{"formula": "LaRhAsF", "sg": "P4/nmm", "xc": "DFT (r2SCAN)", "a [angstrom]": 4.034, "length of lattice vector c [angstrom]": 8.739, "mass density [g cm⁻³]": 7.841, "mean NN distance [angstrom]": 2.535}
{"formula": "Zr3S3SeTe2", "sg": "Cm", "case": "-1.5% biaxial strain in the (001) plane", "xc": "r2SCAN+D3(BJ)", "remark": "without LO-TO splitting", "highest-frequency Γ mode without LO–TO splitting [1/cm]": 343}
{"formula": "BaCu2", "sg": "Cmmm", "xc": "SevenNet-0 (machine-learned potential)", "V/N [A^3/atom]": 25.6}
{"formula": "YIn3N4", "sg": "P-43m", "xc": "rSCAN", "ΔHf [eV atom⁻¹]": -0.46}